monoclinic (P21/c) Hf0.5Zr0.5O2 with Y on 3.12% of cation sites and F on 1.56% of anion sites (stress-free, one quasi-random Zr16Hf15YO63F cell) was studied in r2SCAN+rVV10, where its average AIM (Bader) charge of Y equals 2.25 e, its average AIM (Bader) charge of Hf equals 2.72 e, its average AIM (Bader) charge of Zr equals 2.68 e, its average AIM (Bader) charge of O equals -1.35 e and its average AIM (Bader) charge of F equals -0.81 e.